Computed values

crystal  space group  system  theory  lowest static optical phonon frequency at Γ (SCPH, ML potential, 300 K) [1/cm]
HfZr2C2  C2/m, no. 12  temperature: 300  PET-OMAD, anharmonic (SCPH), static frequency at 300 K, on a structure that the potential relaxed and DFT didn't  127
LaGa3B4O12  R32, no. 155  temperature: 300  PET-MAD, anharmonic (SCPH), static frequency at 300 K, on a structure that the potential relaxed and DFT didn't  24